Simulation summary

| formula | symmetry | method | remark | net magnetic moment [μB/atom] |
|---|---|---|---|---|
| CuHgInTe3 | Cc, monoclinic | r2SCAN+rVV10 | - | 0.00 |
| Ca3SbAs | Pmmn, orthorhombic | r2SCAN+rVV10 | - | 0.00 |
| bismuth sulfate (Bi2(SO4)3) | C2/c, monoclinic | r2SCAN+rVV10 | - | 0.00 |
| PtGeS | Pca2_1, orthorhombic | r2SCAN+rVV10 | - | 0.00 |
| GdICl2 | P21/m | r²SCAN | the magnetic order is undecided | 1.75 |
| Mg15MoSi16O48 | Cm, monoclinic | r²SCAN | - | 0.00 |
| φ-AgIn2 | I4/mcm, tetragonal | r²SCAN | - | 0.00 |
| kanonaite (MnAlSiO5) | - | r2SCANh | - | 0.00 |
| Li2GeTeO6 | R3, rhombohedral | HSE06 | - | 0.00 |
| P4Se3S3 | Pmc2_1, orthorhombic | r2SCAN+rVV10 | - | 0.00 |
| Gd2ZnTiO6 | P21/c | r2SCAN+U+rVV10 | - | 0.00 |
| Ca3Pt3Ga | Cmcm, orthorhombic | r²SCAN | - | 0.00 |
| sodium fluoride (NaF) | F-43m, cubic | r²SCAN | - | 0.00 |
| Hf3Ge2 | P4/mbm | r2SCAN+rVV10 | - | 0.00 |
| CrNi14Ge | P4/mmm, tetragonal | r²SCAN | - | 0.31 |
| La3CuGeS7 | P6_3, hexagonal | HSE06 | - | 0.00 |